Calculated properties

- AlTi$_3$ (P6$_3$/mmc, #194), Ge$_\text{Al}$ defect, 1 of 6 replaced: r²SCAN length of lattice vector a 5.742 angstrom, cell parameter along the c axis 4.615 angstrom, average nearest-neighbor distance at the 12-coordinate dopant site 2.836 angstrom, change in average atomic volume -0.725 %
- MgZn2O3 (Imm2), Al substituting for Zn (site 2 of 2), under +1% of biaxial strain in the (100) plane ({110} on the underlying cubic axes), 10% Al: GGA-PBEsol length of lattice vector a 3.211 angstrom, cell length b 3.274 angstrom, cell parameter along the c axis 13.66 angstrom, average nearest-neighbor distance at the 4-coordinate dopant site 1.805 angstrom, change in average atomic volume -0.047 %
- hexagonal TaB$_2$: GGA-PBEsol length of lattice vector a 3.089 angstrom, cell parameter along the c axis 3.284 angstrom, calculated density 12.39 g/cm³, mean distance to the closest neighbouring atom 1.997 angstrom, shortest interatomic distance 1.784 angstrom; vs expt.: a = 3.078, c = 3.265 Å (AlB2 type), density 12.6 g/cm³ (298 K)
- AuSbTe2 (R3m): GGA-PBE length of lattice vector a 4.243 angstrom, cell parameter along the c axis 21.47 angstrom, calculated density 8.542 g/cm³, mean distance to the closest neighbouring atom 2.911 angstrom, shortest interatomic distance 2.818 angstrom
- MoSe2, sheet: GGA-PBEsol length of lattice vector a 3.267 angstrom, vertical distance between the top and bottom atoms 3.329 angstrom
- phenacite-type Ge$_3$N$_4$: GGA-PBEsol length of lattice vector a 8.056 angstrom, cell parameter along the c axis 3.084 angstrom; vs expt.: a = 8.028, c = 3.077 Å (β)
- Cu$_2$O (Pn$\bar{3}$m, #224): GGA-PBE length of lattice vector a 4.297 angstrom, calculated density 5.989 g/cm³, mean distance to the closest neighbouring atom 1.861 angstrom, shortest interatomic distance 1.861 angstrom; vs expt.: a = 4.27 Å (cuprite, 299 K), density 6.104 g/cm³ (cuprite, X-ray density from cell volume, diffraction)
- chalcopyrite SnZnP$_2$ (I$\bar{4}$2d, #122): GGA-PBEsol length of lattice vector a 5.622 angstrom, cell parameter along the c axis 11.28 angstrom; vs expt.: a = 5.65, c = 11.3 Å (chalcopyrite, 298 K)
- NbHf$_3$N$_4$ (Pm$\bar{3}$m, #221): GGA-PBE length of lattice vector a 4.513 angstrom
- Co$_4$NbTi (F$\bar{4}$3m, #216), Ni$_\text{Co}$ defect, 1 of 16 replaced: GGA-PBE length of lattice vector a 6.693 angstrom, average nearest-neighbor distance at the 6-coordinate dopant site 2.375 angstrom, change in average atomic volume 0.130 %
- B2 ZnLa: GGA-PBE length of lattice vector a 3.764 angstrom, calculated density 6.360 g/cm³, mean distance to the closest neighbouring atom 3.260 angstrom, mean interatomic distance between zinc and its 8 nearest neighbouring atoms 3.260 angstrom; vs expt.: a = 3.76 Å (B2)
- A-type Lu$_2$O$_3$ (P$\bar{3}$m1, #164): GGA-PBEsol length of lattice vector a 3.563 angstrom, cell parameter along the c axis 5.718 angstrom, calculated density 10.51 g/cm³, mean distance to the closest neighbouring atom 2.215 angstrom, shortest interatomic distance 2.144 angstrom; vs expt.: Lu2O3 (cubic, Ia-3): density 9.423 g/cm³ (theoretical density)
- VTaC (P$\bar{3}$m1, #164): r²SCAN length of lattice vector a 3.022 angstrom, cell parameter along the c axis 9.415 angstrom
- TiHfGe$_2$O$_8$ (I$\bar{4}$m2, #119): GGA-PBE length of lattice vector a 6.576 angstrom, cell parameter along the c axis 6.267 angstrom
- CdZn5O6 (P3m1), Mg substituting for Zn (site 3 of 5), 5% Mg: DFT-LDA length of lattice vector a 3.224 angstrom, cell parameter along the c axis 15.91 angstrom, average nearest-neighbor distance at the 4-coordinate dopant site 1.954 angstrom, change in average atomic volume 0.050 %
- Ge$_3$Si$_3$N$_8$ (P$\bar{6}$, #174), C$_\text{N}$ defect (next to 1 Ge and 2 Si), x_C = 12.5%: GGA-PBEsol length of lattice vector a 7.915 angstrom, cell parameter along the c axis 3.034 angstrom, average nearest-neighbor distance at the 3-coordinate dopant site 1.839 angstrom, change in average atomic volume 2.623 %
- BiSbSeTe$_2$, ultrathin sheet: GGA-PBE length of lattice vector a 4.284 angstrom, vertical distance between the top and bottom atoms 7.199 angstrom
- TiHfPb$_2$O$_6$ (Pmm2, #25): GGA-PBEsol length of lattice vector a 4.013 angstrom, cell length b 7.930 angstrom, cell parameter along the c axis 4.213 angstrom
- Mg2Ag (I4/mmm), Cd substituting for Mg, 1 in 18: r²SCAN (remark: doubtful: the k-mesh, or the interpolation on it, may be too coarse) length of lattice vector a 3.373 angstrom, cell parameter along the c axis 10.12 angstrom, average nearest-neighbor distance at the 14-coordinate dopant site 3.143 angstrom, change in average atomic volume -0.255 %
- AlIn$_2$AsSb$_2$ (P3m1, #156): GGA-PBE length of lattice vector a 4.495 angstrom, cell parameter along the c axis 10.97 angstrom, calculated density 4.973 g/cm³, mean distance to the closest neighbouring atom 2.674 angstrom, shortest interatomic distance 2.481 angstrom
- AlInAsSb (P3m1, #156): GGA-PBEsol length of lattice vector a 4.318 angstrom, cell parameter along the c axis 7.083 angstrom
- GaYN$_2$ (P$\bar{4}$m2, #115), Sc$_\text{Y}$ defect, 1 of 8 replaced: GGA-PBEsol length of lattice vector a 3.438 angstrom, cell parameter along the c axis 4.813 angstrom, average nearest-neighbor distance at the 4-coordinate dopant site 2.084 angstrom, change in average atomic volume -1.476 %
- Cd4SeTe3 (R3m), In substituting for Cd (site 1 of 4), 6.25% In: GGA-PBEsol length of lattice vector a 4.541 angstrom, cell parameter along the c axis 44.42 angstrom, average nearest-neighbor distance at the 4-coordinate dopant site 2.803 angstrom, change in average atomic volume 1.161 %
- SnSi$_4$C$_5$ (Cm, #8): GGA-PBEsol length of lattice vector a 5.502 angstrom, cell length b 3.177 angstrom, cell parameter along the c axis 13.21 angstrom, calculated density 4.229 g/cm³, mean distance to the closest neighbouring atom 1.905 angstrom, mean interatomic distance between tin and its 4 nearest neighbouring atoms 2.085 angstrom